Calculated properties

PBE run on tetragonal Pb1 Se2 Sn1 (space group P4/mmm, #123) (remark: doubtful: the cell and its end members may not have kept one structure) finished: energy of mixing from PbSe and SnSe in the Fm-3m structure = 6.665 meV/atom